Formula & System & Functional & Remark & Result \\
\hline
amorphous HfO2 with 6.7 OH per nm² & reaction Hf(OtBu)4 → Hf(OtBu)3* + OtBu* (Hf(OtBu)4 = tetrakis(tert-butoxo)hafnium), 2.39 nm² cell & r2SCAN+rVV10 & this method missed its lab check on barriers; a higher saddle may lie on the way; an approximate top, which may be no true saddle; one patch of a glass that a learned potential made & E_TS − E_IS, with the adsorbed state as initial state (IS) 0.94 eV; energy of the transition state with respect to the separated reactants -1.57 eV \\
amorphous Si3N4 with 4.3 NH2 and 4.3 NH per nm² & reaction N-H* + Si3H8 → N-SiH2(SiH3)* + SiH4, 1.16 nm² cell & rev-vdW-DF2//r2SCAN+rVV10 & r2SCAN+rVV10 missed its lab check on barriers; its edge-sharing tetrahedra may be unusually reactive; one patch of a glass that a learned potential made; other bonds change too; the saddle may be that of another motion; the slab has a lower form & E_TS − E_IS, with the adsorbed state as initial state (IS) 1.18 eV; energy of the transition state with respect to the separated reactants 0.65 eV \\
otherwise H-terminated 4H-SiC(0001) with bilayer steps & reaction SiCl4(g) → SiCl3* + Cl* (dissociative adsorption) at two neighbouring atoms of a step's edge (bare C and bare C), 2.62 nm² simulation cell & HSE06-D3(BJ)//r2SCAN+rVV10 & r2SCAN+rVV10 missed its lab check on barriers; a spin crossing wasn't calculated & surface reaction barrier from the adsorbed reactant, E_act 1.45 eV; E_TS − E(separated reactants) 0.93 eV; E_a,rev 2.59 eV; overall kinetic barrier (largest cumulative energy climb between any state and a later one) 1.45 eV \\
hydrogen-passivated silicon (110) surface outside the reaction site & reaction B2H6(g) → BH3* + BH3(g) (dissociative adsorption) at two bonded surface atoms (bare Si and bare Si), 1.25 nm² simulation cell & r2SCAN+rVV10 & this method missed its lab check on barriers; the products lie above the transition state; the saddle covers only part of the step & surface reaction barrier from the adsorbed reactant, E_act 0.23 eV; E_TS − E(separated reactants) -0.11 eV; overall reaction barrier, maximum energy rise from any state to a subsequent state, including product desorption 0.59 eV \\
bare GaAs (001) slab with a c(4×4)β surface reconstruction & reaction H2O(g) → OH* + H* (dissociative adsorption) at the two atoms of one dimer (bare As and bare As), central member of a block of dimers, supercell area 1.28 nm² & r2SCAN+rVV10 & this method missed its lab check on barriers & surface reaction barrier from the adsorbed reactant, E_act 2.10 eV; E_TS − E(separated reactants) 1.82 eV; E_a,rev 0.60 eV \\
clean TiN (100) facet & reaction [C4H9O3P]H* + MoOCl4 → [C4H9O3P]MoOCl3* + HCl at a full inhibitor layer of butylphosphonic acid (bound by BuPO3H2 → PC4H10O3* + ½ H2; 5.6 per nm²), less one molecule per cell,, 1.78 nm² periodic slab model & optB88-vdW//r2SCAN+rVV10 & not checked against measurements; the adsorbed precursor is ionized, so this holds only at about one per cell & E_TS − E_IS, with the adsorbed state as initial state (IS) 1.60 eV \\
clean (10-10) facet of wurtzite-structure ZnO & ligand transfer O* + NbF5 → O-NbF4* + F*, which hands F to a top Zn atom (originally bonded to 3 O), in-plane supercell area: 1.34 nm2 & RPBE//r2SCAN+rVV10 & not checked against measurements; a higher saddle may lie on the way & forward activation barrier starting from the adsorbed reactant 0.43 eV; E_TS − E_separated reactants -0.65 eV; reverse reaction barrier 0.30 eV \\
uncovered Cu(111) surface & etch step CHF3(g) → CHF2 (on 1 Cu) + F (on 3 Cu) (CHF3 breaking its C-F bond), in-plane supercell area: 0.88 nm2 & r2SCAN+rVV10 & not checked against measurements & forward activation barrier starting from the adsorbed reactant 1.70 eV; E_TS − E_separated reactants 1.48 eV; reverse reaction barrier 1.43 eV; overall barrier height, max(E_j − E_i) for state j after state i 1.70 eV \\
H-covered Ge(100)-(2×1) at 1 ML (one H per dimer atom) & reaction Ge-H* + AlMe3 → Ge-AlMe2* + CH4 (ligand exchange on a hydrogen-ended surface), 1.28 nm² simulation cell & r2SCAN+rVV10 & not checked against measurements & surface reaction barrier from the adsorbed reactant, E_act 0.78 eV; E_TS − E(separated reactants) 0.20 eV; reverse barrier height with respect to the products in their adsorbed state 1.37 eV; overall reaction barrier, maximum energy rise from any state to a subsequent state, including product desorption 0.78 eV \\
5-fold site on the GaF3(01-12) surface & ligand transfer F* + SiCl2(CH3)2 → Cl* + SiFCl(CH3)2, which hands Cl to a top Ga atom (originally bonded to 5 F), in-plane supercell area: 2.01 nm2 & RPBE//r2SCAN+rVV10 & r2SCAN+rVV10 missed its lab check on barriers & forward activation barrier starting from the adsorbed reactant 0.64 eV; E_TS − E_separated reactants 0.77 eV; energy barrier of the back reaction from the adsorbed products 0.69 eV \\
Cu2O(100) slab with 5.6 bridge-bonded OH per nm² (native Cu oxide model) & reaction O-H* + Mo(cht)(CO)3 → O-Mo(CO)3(cht·H)* (Mo(cht)(CO)3 = tricarbonyl(cycloheptatriene)molybdenum), 1.43 nm² periodic slab model & optB88-vdW//r2SCAN+rVV10 & r2SCAN+rVV10 missed its lab check on barriers; a higher saddle may lie on the way & E_TS − E_IS, with the adsorbed state as initial state (IS) 0.80 eV; energy of the transition state with respect to the separated reactants -0.19 eV \\
Si0.5Ge0.5(001)-(2×1), clean surface & reaction Si2H6(g) → Si2H5* + H* (dissociative adsorption) at the two atoms of one dimer (bare Si and bare Si), 2.46 nm² simulation cell & HSE06-D3(BJ)//r2SCAN+rVV10 & r2SCAN+rVV10 missed its lab check on barriers; one random arrangement of the alloy & surface reaction barrier from the adsorbed reactant, E_act 0.33 eV; E_TS − E(separated reactants) -0.50 eV; E_a,rev 2.08 eV; overall kinetic barrier (largest cumulative energy climb between any state and a later one) 0.33 eV \\
α-cristobalite SiO2(101) surface with 4.9 single silanols/nm² & etch step (*O)3SiF + H2O(g) + H2O(g) → (*O)2SiF(OH) + *OH + H2O(g) (H2O breaking the Si-O back bond, with a second H2O as the proton's relay), lateral cell size: 1.63 nm² & HSE06-D3(BJ)//r2SCAN+rVV10 & r2SCAN+rVV10 missed its lab check on barriers & E(TS) − E(adsorbed reactants) 1.46 eV; energy of the transition state with respect to the infinitely separated reactants 0.34 eV; energy barrier for the back reaction from the adsorbed product complex 0.38 eV \\
Mo (110), bare & reaction Mo(PhEt)2 → C16H19Mo* + H* (by C-H scission; Mo(PhEt)2 = bis(ethylbenzene)molybdenum) at a full inhibitor layer of pyridine (bound by pyridine → C5H4N* + ½ H2; 4.6 per nm²), less one molecule per cell,, 1.54 nm² periodic slab model & optB88-vdW//r2SCAN+rVV10 & not checked against measurements; a spectator ligand has slipped on or left its metal & E_TS − E_IS, with the adsorbed state as initial state (IS) 1.79 eV \\
amorphous Al2O3 with 7.2×10¹⁴ OH/cm² & reaction O-H* + Mo(PhEt)2 → O-Mo(PhEt)(PhEt·H)* (Mo(PhEt)2 = bis(ethylbenzene)molybdenum) at a full inhibitor layer of acetylacetone (enol) (bound by Hacac + OH* → C5H7O2* + H2O; 3.6 per nm²), 1.11 nm² periodic slab model & rev-vdW-DF2//r2SCAN+rVV10 & not checked against measurements; a higher saddle may lie on the way; crowded by its periodic images; one patch of a glass that a learned potential made; the slab has a lower form & E_TS − E_IS, with the adsorbed state as initial state (IS) 4.87 eV \\
Ru (0001), bare & reaction tBuCOOH → O2CtBu* + H* (by O-H scission; tBuCOOH = pivalic acid), 1.01 nm² periodic slab model & optB88-vdW//r2SCAN+rVV10 & r2SCAN+rVV10 missed its lab check on barriers & E_TS − E_IS, with the adsorbed state as initial state (IS) 0.42 eV; energy of the transition state with respect to the separated reactants -0.70 eV \\
bare W(110) & reaction Hf(NMe2)4 → C8H23HfN4* + H* (by C-H scission; Hf(NMe2)4 = tetrakis(dimethylamido)hafnium) at a full inhibitor layer of aniline (bound by aniline → C6H6N* + ½ H2; 2.0 per nm²), 1.48 nm² cell & r2SCAN+rVV10 & not checked against measurements; its electronic state is in doubt & E_TS − E_IS, with the adsorbed state as initial state (IS) 0.54 eV \\
AlN(10-10) with adsorbed NH2 (one per top Al) and H (one per top N) & reaction N-H* + AlMe3 → N-AlMe2* + CH4 (first ligand exchange), 0.93 nm² simulation cell & rev-vdW-DF2//r2SCAN+rVV10 & r2SCAN+rVV10 missed its lab check on barriers; a higher saddle may lie on the way; other bonds change too & surface reaction barrier from the adsorbed reactant, E_act 1.05 eV; E_TS − E(separated reactants) -0.19 eV; reverse barrier height with respect to the products in their adsorbed state 0.87 eV \\
hydroxylated (-111) surface of monoclinic ZrO2, bearing 4.5 bridging OH groups per square nanometre & reaction O-H* + O-Hf(NEtMe)3* → (O)2Hf(NEtMe)2* + HNEtMe (later ligand exchange; following O-H* + Hf(NEtMe)4 → O-Hf(NEtMe)3* + HNEtMe; the grafted Hf is bonded to two O of the surface), 1.33 nm² simulation cell & rev-vdW-DF2//r2SCAN+rVV10 & r2SCAN+rVV10 missed its lab check on barriers & ΔE‡ 1.03 eV; reverse barrier height with respect to the products in their adsorbed state 0.32 eV \\
amorphous Ta2O5 with 4.7 OH per nm² & reaction O-H* + MoO2Br2 → O-MoOBr2(OH)*, 1.27 nm² cell & ωB97M-V//r2SCAN+rVV10 & r2SCAN+rVV10 missed its lab check on barriers; a higher saddle may lie on the way; includes a surface proton's move; one patch of a glass that a learned potential made; other bonds change too; the slab has a lower form & E_TS − E_IS, with the adsorbed state as initial state (IS) 0.35 eV \\
clean GaP(110) surface & reaction Mg (adatom) + Ga (top layer) → Mg (top layer) + Ga (adatom) (an adatom's exchange into the top layer), 1.25 nm² simulation cell & rev-vdW-DF2//r2SCAN+rVV10 & not checked against measurements & ΔE‡ 1.07 eV; activation energy of the reverse reaction starting from an intermediate 1.09 eV \\
(100) face of β-ZrF4 & ligand transfer F* + SiCl2(CH3)2 → Cl* + SiFCl(CH3)2, which hands Cl to a top Zr atom (originally bonded to 6 F), in-plane supercell area: 1.54 nm2 & rev-vdW-DF2//r2SCAN+rVV10 & r2SCAN+rVV10 missed its lab check on barriers & forward activation barrier starting from the adsorbed reactant 0.97 eV; E_TS − E_separated reactants 0.30 eV; energy barrier of the back reaction from the adsorbed products 0.91 eV; overall activation energy with desorption included, taken as the largest climb from any state to a later one 0.97 eV \\